## TaNbO$_5$(010) (#8), 3.8 Å film
DFT-PBEsol results
electron affinity: 3.99 eV

## Zr$_2$O$_2$STe(100) (#4), 11.6 Å film
DFT-PBE results
electron affinity: 4.18 eV

## LaSi$_2$TaO$_8$(100) (#119), 3.4 Å film
HSE06@PBE results
electron affinity: 4.16 eV

## Bi2Sb2S3Te3 (C2/m), sheet, 1 layer
optB88-vdW results
electron affinity: 4.95 eV